Computed values

An In atom (neighbours O at 2.08, 2.10, 2.14, 2.27 and 2.32 Å; nearest metal In at 3.23 Å; 3.03 Å from the defect) at interstitial H (charge 0; as H on metal; nearest metals Zn at 1.7 Å, In at 2.1 Å, Zn at 2.4 Å, Zn at 2.9 Å and In at 3.0 Å) in amorphous In-Zn oxide (In:Zn = 1:1) was studied in HSE06 on r2SCAN geometries (remark: a learned potential made the glass; the structure isn't a minimum in HSE06; this form is never the stable one in HSE06), where its local s spin magnetization inside the PAW sphere equals -0.002 electrons, its α minus β p-electron population in the atom's PAW sphere equals -0.002 electrons and its on-site d spin population (PAW sphere) equals 0.000 electrons.
Within r²SCAN, an In atom (neighbours O at 2.03, 2.12, 2.19 and 2.20 Å; nearest metal Ga at 3.16 Å; 3.3 Å from the defect) with the most spin in its sphere at an O vacancy holding one H (charge 0; as H on metal; the missing O was bonded to 1 In and 2 Ga; nearest metals Ga at 1.9 Å, In at 2.1 Å, Ga at 2.6 Å, Zn at 2.7 Å and In at 3.3 Å) in amorphous indium gallium zinc oxide with an atomic ratio of In:Ga:Zn = 1:2:1 (remark: a learned potential made the glass; this form is never the stable one in HSE06) is found to have a local s spin magnetization inside the PAW sphere of 0.075 electrons, an α minus β p-electron population in the atom's PAW sphere of 0.083 electrons and an on-site d spin population (PAW sphere) of 0.009 electrons.
Within HSE06 on r2SCAN geometries, a Zn atom (neighbours O at 1.91, 1.95 and 2.06 Å; nearest metal Zn at 2.55 Å; 2.67 Å from the defect) with the most spin in its sphere at an O vacancy holding one H (charge 0; as H on metal; the missing O was bonded to 1 Ga and 2 Zn; nearest metals Ga at 1.6 Å, Zn at 2.1 Å, Zn at 2.9 Å, Zn at 3.1 Å and Zn at 3.5 Å) in amorphous Ga-Zn oxide (Ga:Zn = 1:5) (remark: a learned potential made the glass; this form is never the stable one in HSE06) is found to have a local s spin magnetization inside the PAW sphere of 0.081 electrons, an α minus β p-electron population in the atom's PAW sphere of 0.074 electrons and an on-site d spin population (PAW sphere) of 0.001 electrons.
A Ga atom (neighbours O at 1.81, 1.85, 1.88 and 1.94 Å; nearest metal Zn at 2.82 Å; 2.52 Å from the defect) at interstitial H (charge 0; as H on metal; nearest metals Zn at 1.8 Å, Zn at 1.8 Å, Ga at 2.5 Å, Zn at 2.9 Å and Zn at 3.0 Å) in amorphous indium gallium zinc oxide with an atomic ratio of In:Ga:Zn = 1:1:2 was studied in r²SCAN (remark: a learned potential made the glass; the structure isn't a minimum in HSE06; this form is never the stable one in HSE06), where its local s spin magnetization inside the PAW sphere equals -0.002 electrons, its α minus β p-electron population in the atom's PAW sphere equals -0.004 electrons and its on-site d spin population (PAW sphere) equals -0.001 electrons.